Relaxed structures from a DFT study of SiH2I2 adsorbed on Si-terminated TaSi2(10-12) precovered with 3.9 N(CH3)2 per nm²

They can include metastable forms and reference structures, such as a clean host or a free molecule. Learned potentials proposed many of the starting structures, and made any amorphous part.

A slab (C12H38I2N6Si61Ta27), relaxed in rev-vdW-DF2 with the first 45 atoms held:
146
Lattice="14.3049 0 0 -4.6427 10.6756 0 0 0 27.5" pbc="T T F"
Si 10.787 1.638 6
Si 6.519 2.264 6.038
Si -0.298 5.197 6
Si 9.74 5.822 6.038
Si 2.923 8.755 6
Si -1.344 9.381 6.038
Si 13.721 0.529 6.488
Si 2.636 4.087 6.488
Si 5.857 7.646 6.488
Ta 8.317 0.564 6.88
Si 4.068 1.101 6.86
Ta 11.538 4.123 6.88
Si 7.289 4.66 6.86
Ta 0.454 7.681 6.88
Si 10.509 8.218 6.86
Ta 0.257 3.004 7.31
Ta 3.478 6.563 7.31
Ta 6.698 10.121 7.31
Ta 1.67 0.107 7.74
Ta 4.891 3.665 7.74
Ta 8.112 7.224 7.74
Si 9.069 3.049 7.759
Si -2.015 6.607 7.759
Si 1.205 10.166 7.759
Si 12.182 1.921 8.132
Si 1.098 5.48 8.132
Si 4.319 9.038 8.132
Si 6.761 2.045 8.581
Si 2.493 2.671 8.62
Si 9.981 5.604 8.581
Si 5.714 6.229 8.62
Si -1.103 9.162 8.581
Si 8.935 9.788 8.62
Si 9.695 0.936 9.069
Si -1.389 4.494 9.069
Si 1.831 8.053 9.069
Si 0.042 1.508 9.442
Si 3.263 5.067 9.442
Si 6.483 8.625 9.442
Ta 4.291 0.971 9.461
Ta 7.512 4.53 9.461
Ta 10.733 8.088 9.461
Ta 10.536 3.411 9.891
Ta -0.548 6.97 9.891
Ta 2.672 10.528 9.891
Ta 11.948 0.526 10.294
Si 5.034 3.44 10.286
Ta 0.861 4.085 10.295
Si 8.274 7.019 10.299
Ta 4.081 7.635 10.288
Si -2.816 10.554 10.297
Si 8.186 2.31 10.701
Si 11.402 5.865 10.718
Si 0.31 9.425 10.721
Si 4.901 10.179 11.131
Si 2.68 2.473 11.23
Si 12.768 3.076 11.188
Si 1.694 6.632 11.189
Si 9.141 9.597 11.21
Si 5.891 6.066 11.296
Si 5.655 1.356 11.719
Si 8.927 4.909 11.731
Si -2.174 8.475 11.734
Ta 0.292 1.408 12.001
Ta 3.518 4.964 11.996
Ta 6.751 8.556 11.968
Si 10.355 1.906 12.191
Si -0.738 5.465 12.202
Si 2.493 9.029 12.198
Ta 6.51 3.807 12.321
Ta 3.291 0.26 12.369
Ta 9.753 7.381 12.352
Si 12.191 0.368 12.904
Ta 7.899 0.867 12.86
Si 1.075 3.892 12.897
Ta 11.166 4.369 12.893
Si 4.304 7.434 12.929
Ta 0.083 7.941 12.883
Si 4.114 2.701 13.168
Si -3.765 9.795 13.162
Si 7.359 6.335 13.27
Si 5.095 9.866 13.517
Si 8.724 3.252 13.559
Si -2.333 6.791 13.576
Si 0.889 10.321 13.59
Si 13.007 2.661 13.838
Si 1.841 6.118 13.827
N 6.67 0.44 14.829
N 9.886 3.837 14.867
N -1.246 7.568 14.85
N 6.982 6.418 14.977
H -2.018 9.552 14.98
H 10.443 1.783 15.127
H 5.702 2.319 15.053
H 6.121 4.507 15.103
H 9.371 5.873 15.209
H 7.822 8.336 15.208
H 2.914 9.219 15.184
H 13.959 0.231 15.261
H 2.293 3.567 15.267
H -0.477 5.644 15.306
N -0.907 2.249 15.512
N 2.27 5.667 15.486
C -1.691 8.735 15.633
C 6.182 1.549 15.668
C 10.173 2.661 15.728
C 6.173 5.447 15.676
C 7.169 7.632 15.745
C 2.621 10.116 15.741
C 9.627 4.973 15.772
H 5.138 5.813 15.809
C -0.82 6.545 15.823
C -0.173 1.075 15.944
H 6.2 8.144 15.936
H 0.923 1.25 15.991
C 2.628 4.347 15.967
H 3.719 4.221 16.113
H 7.033 2.006 16.201
H -1.587 4.097 16.229
H 2.022 7.634 16.152
H -0.842 9.101 16.239
H 3.518 10.543 16.22
H 9.282 2.416 16.335
H -2.523 8.46 16.309
H 5.447 1.182 16.41
H 10.996 2.895 16.413
H 10.541 5.169 16.358
H 0 6.938 16.439
C -0.949 3.265 16.547
H 8.809 4.735 16.477
H -1.662 6.287 16.494
C 2.492 6.699 16.478
H 1.889 9.838 16.524
H 6.587 5.23 16.681
H 3.57 6.901 16.652
H 7.622 7.403 16.73
H 0.055 3.671 16.779
H 2.143 4.159 16.945
H 13.797 0.772 16.955
H 12.947 2.848 17.489
H 2.055 6.409 17.455
I 6.271 10.571 18.167
H 3.443 9.004 18.439
Si 4.655 9.108 19.292
I 5.53 6.844 19.642
H 4.342 9.693 20.62

A slab (C12H38I2N6Si61Ta27), relaxed in rev-vdW-DF2 with the first 45 atoms held:
146
Lattice="14.3049 0 0 -4.6427 10.6756 0 0 0 27.5" pbc="T T F"
Si 10.787 1.638 6
Si 6.519 2.264 6.038
Si -0.298 5.197 6
Si 9.74 5.822 6.038
Si 2.923 8.755 6
Si -1.344 9.381 6.038
Si 13.721 0.529 6.488
Si 2.636 4.087 6.488
Si 5.857 7.646 6.488
Ta 8.317 0.564 6.88
Si 4.068 1.101 6.86
Ta 11.538 4.123 6.88
Si 7.289 4.66 6.86
Ta 0.454 7.681 6.88
Si 10.509 8.218 6.86
Ta 0.257 3.004 7.31
Ta 3.478 6.563 7.31
Ta 6.698 10.121 7.31
Ta 1.67 0.107 7.74
Ta 4.891 3.665 7.74
Ta 8.112 7.224 7.74
Si 9.069 3.049 7.759
Si -2.015 6.607 7.759
Si 1.205 10.166 7.759
Si 12.182 1.921 8.132
Si 1.098 5.48 8.132
Si 4.319 9.038 8.132
Si 6.761 2.045 8.581
Si 2.493 2.671 8.62
Si 9.981 5.604 8.581
Si 5.714 6.229 8.62
Si -1.103 9.162 8.581
Si 8.935 9.788 8.62
Si 9.695 0.936 9.069
Si -1.389 4.494 9.069
Si 1.831 8.053 9.069
Si 0.042 1.508 9.442
Si 3.263 5.067 9.442
Si 6.483 8.625 9.442
Ta 4.291 0.971 9.461
Ta 7.512 4.53 9.461
Ta 10.733 8.088 9.461
Ta 10.536 3.411 9.891
Ta -0.548 6.97 9.891
Ta 2.672 10.528 9.891
Ta 11.948 0.527 10.294
Si 5.034 3.44 10.286
Ta 0.861 4.085 10.295
Si 8.274 7.019 10.299
Ta 4.081 7.636 10.288
Si -2.815 10.554 10.297
Si 8.187 2.31 10.701
Si 11.402 5.865 10.718
Si 0.311 9.425 10.721
Si 4.901 10.179 11.131
Si 2.68 2.473 11.23
Si 12.768 3.077 11.188
Si 1.694 6.632 11.189
Si 9.141 9.598 11.21
Si 5.891 6.066 11.296
Si 5.655 1.356 11.719
Si 8.928 4.909 11.731
Si -2.174 8.475 11.735
Ta 0.292 1.409 12.001
Ta 3.519 4.964 11.996
Ta 6.751 8.557 11.968
Si 10.356 1.907 12.191
Si -0.738 5.466 12.202
Si 2.494 9.029 12.198
Ta 6.51 3.807 12.321
Ta 3.292 0.26 12.369
Ta 9.753 7.381 12.352
Si 12.192 0.369 12.905
Ta 7.899 0.867 12.86
Si 1.076 3.893 12.896
Ta 11.166 4.37 12.894
Si 4.305 7.435 12.929
Ta 0.084 7.941 12.883
Si 4.114 2.701 13.168
Si -3.766 9.795 13.162
Si 7.359 6.335 13.27
Si 5.097 9.868 13.517
Si 8.724 3.252 13.558
Si -2.333 6.792 13.576
Si 0.89 10.32 13.59
Si 13.01 2.666 13.838
Si 1.842 6.118 13.827
N 6.671 0.439 14.829
N -1.245 7.57 14.85
N 9.887 3.837 14.867
N 6.981 6.415 14.976
H -2.017 9.555 14.978
H 10.444 1.784 15.127
H 5.7 2.317 15.054
H 6.143 4.495 15.106
H 9.369 5.873 15.21
H 7.803 8.341 15.208
H 2.918 9.22 15.184
H 13.986 0.246 15.265
H 2.287 3.565 15.266
H -0.476 5.647 15.308
N -0.901 2.259 15.513
N 2.271 5.665 15.486
C -1.689 8.739 15.632
C 6.182 1.548 15.669
C 10.174 2.662 15.728
C 6.177 5.438 15.674
C 7.155 7.632 15.744
C 2.624 10.117 15.741
C 9.627 4.973 15.773
H 5.136 5.792 15.795
C -0.817 6.55 15.824
C -0.151 1.094 15.944
H 6.182 8.135 15.932
H 0.943 1.281 15.982
C 2.625 4.343 15.966
H 3.715 4.213 16.112
H 7.033 2.007 16.201
H -1.597 4.101 16.228
H 2.037 7.634 16.151
H -0.84 9.106 16.236
H 3.521 10.545 16.22
H 9.281 2.414 16.334
H -2.521 8.465 16.309
H 5.449 1.18 16.412
H 10.995 2.895 16.414
H 10.542 5.171 16.358
H 0.006 6.945 16.436
C -0.953 3.274 16.547
H 8.81 4.735 16.479
H -1.657 6.294 16.498
C 2.499 6.695 16.478
H 1.893 9.838 16.525
H 6.585 5.232 16.684
H 3.578 6.889 16.653
H 7.609 7.407 16.73
H 0.047 3.689 16.781
H 2.139 4.156 16.944
H 13.829 0.79 16.958
H 12.946 2.854 17.489
H 2.059 6.408 17.454
I 6.306 10.572 18.154
H 3.489 8.982 18.405
Si 4.689 9.106 19.272
I 5.578 6.852 19.654
H 4.353 9.699 20.591

A slab (C12H38I2N6Si61Ta27), relaxed in rev-vdW-DF2 with the first 45 atoms held:
146
Lattice="14.3049 0 0 -4.6427 10.6756 0 0 0 27.5" pbc="T T F"
Si 10.787 1.638 6
Si 6.519 2.264 6.038
Si -0.298 5.197 6
Si 9.74 5.822 6.038
Si 2.923 8.755 6
Si -1.344 9.381 6.038
Si 13.721 0.529 6.488
Si 2.636 4.087 6.488
Si 5.857 7.646 6.488
Ta 8.317 0.564 6.88
Si 4.068 1.101 6.86
Ta 11.538 4.123 6.88
Si 7.289 4.66 6.86
Ta 0.454 7.681 6.88
Si 10.509 8.218 6.86
Ta 0.257 3.004 7.31
Ta 3.478 6.563 7.31
Ta 6.698 10.121 7.31
Ta 1.67 0.107 7.74
Ta 4.891 3.665 7.74
Ta 8.112 7.224 7.74
Si 9.069 3.049 7.759
Si -2.015 6.607 7.759
Si 1.205 10.166 7.759
Si 12.182 1.921 8.132
Si 1.098 5.48 8.132
Si 4.319 9.038 8.132
Si 6.761 2.045 8.581
Si 2.493 2.671 8.62
Si 9.981 5.604 8.581
Si 5.714 6.229 8.62
Si -1.103 9.162 8.581
Si 8.935 9.788 8.62
Si 9.695 0.936 9.069
Si -1.389 4.494 9.069
Si 1.831 8.053 9.069
Si 0.042 1.508 9.442
Si 3.263 5.067 9.442
Si 6.483 8.625 9.442
Ta 4.291 0.971 9.461
Ta 7.512 4.53 9.461
Ta 10.733 8.088 9.461
Ta 10.536 3.411 9.891
Ta -0.548 6.97 9.891
Ta 2.672 10.528 9.891
Ta 11.95 0.505 10.265
Si 5.045 3.462 10.318
Ta 0.861 4.077 10.288
Si 8.304 7.032 10.313
Ta 4.093 7.641 10.291
Si -2.823 10.572 10.307
Si 8.156 2.316 10.686
Si 11.405 5.859 10.696
Si 0.321 9.445 10.674
Si 12.792 3.053 11.136
Si 1.703 6.64 11.14
Si 4.902 10.194 11.146
Si 5.854 6.001 11.231
Si 2.668 2.475 11.283
Si 9.123 9.566 11.35
Si 8.904 4.884 11.685
Si -2.228 8.472 11.746
Si 5.683 1.36 11.765
Ta 0.279 1.413 12.007
Ta 3.489 4.985 11.994
Ta 6.692 8.551 11.995
Si 10.411 1.815 12.085
Si -0.711 5.433 12.164
Si 2.515 9.017 12.163
Ta 3.309 0.225 12.344
Ta 6.554 3.791 12.372
Ta 9.799 7.284 12.432
Ta 0.079 7.985 12.745
Ta 11.15 4.384 12.842
Si 12.228 0.348 12.88
Ta 7.964 0.822 12.859
Si 1.179 4.013 12.893
Si 4.301 7.522 12.926
Si 7.411 6.365 13.021
Si 4.134 2.782 13.26
Si -3.652 9.92 13.318
Si 8.909 3.13 13.479
Si 0.93 10.308 13.526
Si -2.038 6.865 13.658
Si -1.008 3.007 13.761
Si 1.995 6.525 13.79
Si 5.31 10.024 13.804
H 11.671 3.12 14.109
H 9.456 7.149 14.385
H 2.767 0.645 14.709
Si 10.417 5.881 14.706
N 6.769 0.237 14.806
N 3.744 2.491 14.946
H 2.741 8.889 15.045
N -3.83 9.804 15.073
H 6.121 2.222 15.158
H 1.255 2.424 15.228
I 6.885 5.007 15.167
H 8.419 10.277 15.161
H -1.795 9.345 15.447
C 3.377 1.196 15.458
N -0.76 2.913 15.482
H 4.065 4.475 15.483
N 2.108 6.351 15.54
N 5.682 9.921 15.519
H 6.215 7.891 15.589
H 4.227 0.549 15.74
H 9.993 1.316 15.735
C 6.589 1.397 15.698
H 0.025 6.007 15.663
H 8.818 8.635 15.734
C 9.175 9.682 15.699
C 2.5 9.763 15.661
H 4.17 6.688 15.779
C -2.779 9.275 15.929
C 0.507 2.49 16.028
C 3.861 3.514 15.961
H 7.576 1.723 16.064
H 11.593 3.434 16.099
H -2.936 8.211 16.175
C 10.313 0.446 16.332
C 0.878 6.251 16.312
C 6.054 8.74 16.267
H 1.656 9.505 16.33
H 3.375 10.022 16.267
H 2.739 1.297 16.352
C 3.254 6.619 16.381
H 0.43 1.5 16.516
C 12.59 3.252 16.518
H 2.918 3.614 16.527
H 5.969 1.127 16.572
H 11.322 0.655 16.733
H 4.669 3.298 16.689
H 9.228 10.048 16.742
H 0.86 3.215 16.785
H 0.644 7.199 16.841
H 6.981 8.901 16.845
H 3.132 7.571 16.933
H -2.764 9.831 16.888
H 5.267 8.463 16.997
H -1.402 4.162 17.065
H 0.971 5.458 17.079
H 3.394 5.829 17.143
H 9.629 0.352 17.203
I 10.05 5.931 17.231
H 12.511 2.432 17.257

A slab (C12H38I2N6Si61Ta27), relaxed in rev-vdW-DF2 with the first 45 atoms held:
146
Lattice="14.3049 0 0 -4.6427 10.6756 0 0 0 27.5" pbc="T T F"
Si 10.787 1.638 6
Si 6.519 2.264 6.038
Si -0.298 5.197 6
Si 9.74 5.822 6.038
Si 2.923 8.755 6
Si -1.344 9.381 6.038
Si 13.721 0.529 6.488
Si 2.636 4.087 6.488
Si 5.857 7.646 6.488
Ta 8.317 0.564 6.88
Si 4.068 1.101 6.86
Ta 11.538 4.123 6.88
Si 7.289 4.66 6.86
Ta 0.454 7.681 6.88
Si 10.509 8.218 6.86
Ta 0.257 3.004 7.31
Ta 3.478 6.563 7.31
Ta 6.698 10.121 7.31
Ta 1.67 0.107 7.74
Ta 4.891 3.665 7.74
Ta 8.112 7.224 7.74
Si 9.069 3.049 7.759
Si -2.015 6.607 7.759
Si 1.205 10.166 7.759
Si 12.182 1.921 8.132
Si 1.098 5.48 8.132
Si 4.319 9.038 8.132
Si 6.761 2.045 8.581
Si 2.493 2.671 8.62
Si 9.981 5.604 8.581
Si 5.714 6.229 8.62
Si -1.103 9.162 8.581
Si 8.935 9.788 8.62
Si 9.695 0.936 9.069
Si -1.389 4.494 9.069
Si 1.831 8.053 9.069
Si 0.042 1.508 9.442
Si 3.263 5.067 9.442
Si 6.483 8.625 9.442
Ta 4.291 0.971 9.461
Ta 7.512 4.53 9.461
Ta 10.733 8.088 9.461
Ta 10.536 3.411 9.891
Ta -0.548 6.97 9.891
Ta 2.672 10.528 9.891
Ta 11.948 0.525 10.291
Si 5.035 3.44 10.287
Ta 0.861 4.084 10.295
Si 8.274 7.019 10.301
Ta 4.081 7.634 10.287
Si -2.816 10.555 10.299
Si 8.185 2.31 10.701
Si 11.401 5.867 10.717
Si 0.309 9.426 10.721
Si 4.9 10.179 11.13
Si 2.681 2.473 11.232
Si 12.769 3.076 11.186
Si 1.695 6.629 11.188
Si 9.145 9.599 11.215
Si 5.893 6.068 11.299
Si 5.655 1.357 11.72
Si 8.924 4.911 11.732
Si -2.177 8.478 11.739
Ta 0.292 1.409 12.002
Ta 3.521 4.964 11.995
Ta 6.751 8.557 11.968
Si 10.352 1.908 12.188
Si -0.739 5.463 12.198
Si 2.493 9.029 12.195
Ta 6.508 3.808 12.325
Ta 3.293 0.259 12.371
Ta 9.752 7.382 12.357
Si 12.186 0.362 12.893
Ta 7.899 0.865 12.86
Si 1.074 3.889 12.899
Ta 11.163 4.37 12.889
Si 4.3 7.432 12.926
Ta 0.087 7.936 12.88
Si 4.115 2.7 13.169
Si -3.764 9.8 13.176
Si 7.354 6.341 13.283
Si 5.085 9.855 13.514
Si 8.72 3.251 13.56
Si -2.33 6.79 13.574
Si 0.892 10.318 13.591
Si 12.974 2.639 13.824
Si 1.849 6.114 13.829
N 6.672 0.434 14.833
N -1.221 7.552 14.838
N 9.882 3.831 14.866
N 6.963 6.443 14.991
H -1.994 9.538 14.992
H 10.443 1.78 15.138
H 5.704 2.314 15.054
H 6.136 4.52 15.146
H 13.714 0.156 15.211
H 9.361 5.868 15.197
H 7.825 8.349 15.217
H 2.914 9.213 15.189
H 2.296 3.558 15.258
H -0.467 5.62 15.287
N 13.333 2.21 15.496
N 2.281 5.659 15.486
C -1.636 8.722 15.631
C 6.178 1.542 15.671
C 10.172 2.661 15.735
C 6.148 5.476 15.691
C 2.62 10.109 15.748
C 9.624 4.972 15.765
H 5.101 5.822 15.775
C -0.808 6.52 15.808
C 7.156 7.66 15.753
H 6.194 8.189 15.937
C 13.859 0.946 15.961
C 2.621 4.334 15.967
H 3.708 4.202 16.136
H 0.637 0.998 16.195
H 7.025 1.998 16.212
H -1.505 4.101 16.223
H 2.034 7.625 16.159
H -0.77 9.09 16.209
H 3.516 10.534 16.231
H 9.28 2.419 16.343
H 10.539 5.176 16.345
H -2.439 8.439 16.335
H 5.437 1.174 16.407
H 10.995 2.901 16.416
H 0.01 6.906 16.432
C -0.946 3.215 16.54
H 8.81 4.737 16.477
H -1.656 6.266 16.473
C 2.476 6.681 16.495
H 1.888 9.83 16.53
H 6.535 5.297 16.715
H 3.549 6.867 16.713
H 7.6 7.422 16.742
H 0.086 3.526 16.797
H 13.327 0.642 16.887
H 2.115 4.144 16.934
H 9.774 8.947 17.032
H 1.995 6.39 17.45
H 12.898 2.824 17.47
Si 9.892 9.016 18.51
I -2.634 10.608 19.089
H 8.633 9.461 19.161
I 10.419 6.759 19.329

A slab (C12H38I2N6Si61Ta27), relaxed in rev-vdW-DF2 with the first 45 atoms held:
146
Lattice="14.3049 0 0 -4.6427 10.6756 0 0 0 27.5" pbc="T T F"
Si 10.787 1.638 6
Si 6.519 2.264 6.038
Si -0.298 5.197 6
Si 9.74 5.822 6.038
Si 2.923 8.755 6
Si -1.344 9.381 6.038
Si 13.721 0.529 6.488
Si 2.636 4.087 6.488
Si 5.857 7.646 6.488
Ta 8.317 0.564 6.88
Si 4.068 1.101 6.86
Ta 11.538 4.123 6.88
Si 7.289 4.66 6.86
Ta 0.454 7.681 6.88
Si 10.509 8.218 6.86
Ta 0.257 3.004 7.31
Ta 3.478 6.563 7.31
Ta 6.698 10.121 7.31
Ta 1.67 0.107 7.74
Ta 4.891 3.665 7.74
Ta 8.112 7.224 7.74
Si 9.069 3.049 7.759
Si -2.015 6.607 7.759
Si 1.205 10.166 7.759
Si 12.182 1.921 8.132
Si 1.098 5.48 8.132
Si 4.319 9.038 8.132
Si 6.761 2.045 8.581
Si 2.493 2.671 8.62
Si 9.981 5.604 8.581
Si 5.714 6.229 8.62
Si -1.103 9.162 8.581
Si 8.935 9.788 8.62
Si 9.695 0.936 9.069
Si -1.389 4.494 9.069
Si 1.831 8.053 9.069
Si 0.042 1.508 9.442
Si 3.263 5.067 9.442
Si 6.483 8.625 9.442
Ta 4.291 0.971 9.461
Ta 7.512 4.53 9.461
Ta 10.733 8.088 9.461
Ta 10.536 3.411 9.891
Ta -0.548 6.97 9.891
Ta 2.672 10.528 9.891
Ta 11.949 0.545 10.344
Si 5.036 3.471 10.318
Ta 0.868 4.076 10.293
Si 8.283 7.005 10.321
Ta 4.083 7.643 10.305
Si -2.835 10.539 10.282
Si 8.127 2.32 10.682
Si 11.426 5.865 10.709
Si 0.328 9.442 10.675
Si 1.69 6.637 11.14
Si 2.683 2.467 11.239
Si 12.834 3.161 11.156
Si 9.148 9.574 11.201
Si 4.937 10.22 11.188
Si 5.876 6.031 11.264
Si 5.673 1.387 11.722
Si -2.162 8.43 11.71
Si 8.915 4.865 11.76
Ta 0.337 1.356 11.984
Ta 3.484 4.978 11.982
Ta 6.737 8.561 12.016
Si 10.219 1.893 12.074
Si 2.528 9.008 12.19
Ta 3.286 0.217 12.32
Si -0.667 5.44 12.341
Ta 6.509 3.811 12.391
Ta 9.797 7.34 12.375
Ta 7.906 0.837 12.83
Ta 11.171 4.404 12.824
Ta 0.103 7.989 12.769
Si 1.134 3.779 12.914
Si 4.29 7.444 12.94
Si 12.321 1.798 13.049
Si 7.482 6.357 13.057
Si -3.662 9.77 13.156
Si 4.056 2.758 13.275
Si 0.916 10.363 13.449
Si 8.797 3.175 13.616
Si 8.06 10.202 13.629
Si 1.727 6.088 13.7
Si -2.26 6.796 13.663
Si 4.998 9.751 13.785
H 3.156 0.361 14.642
N 6.638 0.275 14.814
N 3.616 2.421 14.941
H 0.193 7.82 14.857
H 6.082 2.292 15.134
I 6.362 5.105 15.143
H 2.508 8.907 15.091
N -1.841 7.258 15.312
C 3.022 1.184 15.378
H 7.733 7.992 15.413
N 8.375 9.999 15.354
H 9.81 1.175 15.542
H 1.936 1.294 15.54
H 0.454 4.181 15.521
N 1.762 5.833 15.458
C -0.677 8.073 15.539
H 9.493 8.204 15.46
H -0.881 9.157 15.52
N 5.28 9.756 15.522
H -0.459 1.239 15.644
H 3.689 4.399 15.641
C 6.388 1.417 15.706
I 11.725 3.703 15.714
Si 9.126 4.112 15.743
C 2.265 9.792 15.69
H 3.391 7.095 15.792
C 8.53 8.631 15.811
H 5.48 7.692 15.868
C 3.6 3.381 16.025
H 9.261 5.573 15.982
C 13.841 0.243 16.112
C 0.739 5.054 16.132
C 10.03 0.343 16.226
H 7.319 1.647 16.249
H -4.059 10.559 16.178
H 3.485 0.817 16.32
H -0.186 5.624 16.334
H 10.712 6.649 16.305
H 1.373 9.582 16.308
C 2.599 6.591 16.358
C 5.409 8.635 16.423
H 3.1 10.014 16.36
H 5.61 1.172 16.453
C -2.673 7.211 16.497
H -0.218 7.835 16.52
H 11.051 0.48 16.625
H 2.645 3.313 16.573
H 4.413 3.182 16.756
H -2.954 8.228 16.837
H 2.043 7.357 16.937
H 8.508 8.586 16.915
H 8.675 3.465 17.028
H 13.457 0.347 17.145
H 9.322 0.398 17.081
H 1.123 4.682 17.1
H 3.086 5.924 17.098
H 4.537 8.572 17.109
H 6.303 8.736 17.061
H -2.131 6.713 17.327

A slab (C12H38I2N6Si61Ta27), relaxed in rev-vdW-DF2 with the first 45 atoms held:
146
Lattice="14.3049 0 0 -4.6427 10.6756 0 0 0 25" pbc="T T F"
Si 10.787 1.638 6
Si 6.519 2.264 6.038
Si -0.298 5.197 6
Si 9.74 5.822 6.038
Si 2.923 8.755 6
Si -1.344 9.381 6.038
Si 13.721 0.529 6.488
Si 2.636 4.087 6.488
Si 5.857 7.646 6.488
Ta 8.317 0.564 6.88
Si 4.068 1.101 6.86
Ta 11.538 4.123 6.88
Si 7.289 4.66 6.86
Ta 0.454 7.681 6.88
Si 10.509 8.218 6.86
Ta 0.257 3.004 7.31
Ta 3.478 6.563 7.31
Ta 6.698 10.121 7.31
Ta 1.67 0.107 7.74
Ta 4.891 3.665 7.74
Ta 8.112 7.224 7.74
Si 9.069 3.049 7.759
Si -2.015 6.607 7.759
Si 1.205 10.166 7.759
Si 12.182 1.921 8.132
Si 1.098 5.48 8.132
Si 4.319 9.038 8.132
Si 6.761 2.045 8.581
Si 2.493 2.671 8.62
Si 9.981 5.604 8.581
Si 5.714 6.229 8.62
Si -1.103 9.162 8.581
Si 8.935 9.788 8.62
Si 9.695 0.936 9.069
Si -1.389 4.494 9.069
Si 1.831 8.053 9.069
Si 0.042 1.508 9.442
Si 3.263 5.067 9.442
Si 6.483 8.625 9.442
Ta 4.291 0.971 9.461
Ta 7.512 4.53 9.461
Ta 10.733 8.088 9.461
Ta 10.536 3.411 9.891
Ta -0.548 6.97 9.891
Ta 2.672 10.528 9.891
Ta 11.957 0.534 10.326
Si 5.034 3.44 10.279
Ta 0.866 4.089 10.281
Si 8.265 7.016 10.303
Ta 4.08 7.635 10.276
Si -2.813 10.574 10.297
Si 8.196 2.308 10.691
Si 11.403 5.867 10.707
Si 0.318 9.425 10.705
Si 4.911 10.178 11.121
Si 2.686 2.475 11.219
Si 12.767 3.094 11.185
Si 1.694 6.637 11.176
Si 5.879 6.034 11.257
Si 9.099 9.602 11.266
Si 5.652 1.354 11.716
Si 8.915 4.919 11.723
Si -2.169 8.46 11.715
Ta 0.29 1.452 11.984
Ta 3.506 4.963 12.002
Ta 6.727 8.524 12.004
Si 10.401 1.888 12.225
Si -0.732 5.471 12.203
Si 2.497 9.028 12.184
Ta 6.518 3.781 12.294
Ta 9.734 7.366 12.342
Ta 3.308 0.253 12.354
Ta 7.899 0.866 12.846
Si 1.114 3.96 12.871
Ta 11.173 4.398 12.877
Si 4.307 7.458 12.892
Ta 0.082 7.943 12.859
Si 12.306 0.42 13.062
Si -3.727 9.885 13.139
Si 4.1 2.691 13.166
Si 7.201 6.289 13.315
Si 8.768 3.248 13.489
Si 5.13 9.953 13.512
Si -2.341 6.819 13.559
Si 0.905 10.312 13.561
Si 1.935 6.271 13.844
Si -1.077 2.939 13.886
H 9.823 9.727 14.592
H 7.763 8.446 14.677
N 6.649 0.414 14.813
N 9.867 3.937 14.793
N -1.216 7.58 14.804
H -1.891 9.604 14.915
H 1.002 1.298 14.986
N 6.607 6.028 14.957
H 10.507 1.925 15.098
H 5.6 2.241 15.069
H 7.023 3.962 15.05
H 9.229 5.959 15.086
H 2.924 9.202 15.164
H 2.757 3.835 15.285
H -0.545 5.618 15.3
H 5.951 8.004 15.332
Si 8.222 9.728 15.337
N -0.521 2.656 15.532
H 5.356 4.403 15.486
N 2.279 5.88 15.527
C 6.411 4.724 15.555
C -1.549 8.797 15.576
C 6.117 1.486 15.67
C 10.161 2.786 15.679
C 9.596 5.102 15.66
C 5.871 6.999 15.746
C 2.623 10.098 15.72
C -0.901 6.528 15.799
H 4.797 6.73 15.768
C 0.545 1.732 15.886
C 2.667 4.596 16.073
H -0.635 9.152 16.085
H 6.947 1.962 16.219
H 9.254 2.489 16.238
H 10.534 5.403 16.152
H 1.707 7.783 16.201
H 3.516 10.534 16.193
H -2.328 8.587 16.325
H 5.398 1.074 16.403
H 10.928 3.053 16.409
H -1.769 4.088 16.44
H 8.866 4.851 16.446
H -1.802 6.301 16.396
H 0.172 0.915 16.533
H 1.341 2.248 16.453
H -0.131 6.891 16.485
H 1.903 9.819 16.511
H 3.634 4.658 16.608
H 6.692 4.741 16.627
C 2.213 6.886 16.572
C -1.025 3.333 16.713
H 1.915 4.254 16.809
H 6.252 7.024 16.784
H 3.218 7.181 16.934
I 6.251 10.404 16.955
H -0.201 3.85 17.243
H 12.828 2.618 17.426
H 1.657 6.503 17.449
I 9.452 8.49 17.363
